Computed values

Crystal & Space group & Case & Theory & Remark & Result \\
\hline
NbSi2 & P6222 & dissolved V, rich limits set by the pure elements or spontaneous vacancies, ignoring other compounds & r2SCAN & this method missed its lab check; this route is in doubt & equilibrium activation energy for diffusion by the Nb vacancy mechanism, relative to its most stable site (Nb-rich limit) 8.85 eV; Q (V_Nb mechanism, equilibrium, Si-rich, from the most stable site) 7.25 eV \\
NbN (niobium nitride) & P$\bar{6}$m2 & solute In atoms, Δμ$_i$ ≤ 0 and vacancy E$_f$ ≥ 0 as the only bounds on the rich limits, no limits from other compounds & RPBE on r2SCAN geometries & the same calculation in r2SCAN missed its lab check & equilibrium activation energy for diffusion by the Nb vacancy mechanism, relative to its most stable site (Nb-rich limit) 5.55 eV; Q (V_N mechanism, equilibrium, Nb-rich, from the most stable site) 8.80 eV; Q (V_Nb mechanism, equilibrium, N-rich, from the most stable site) 3.64 eV; equilibrium activation energy for diffusion by the N vacancy mechanism, relative to its most stable site (N-rich limit) 14.53 eV \\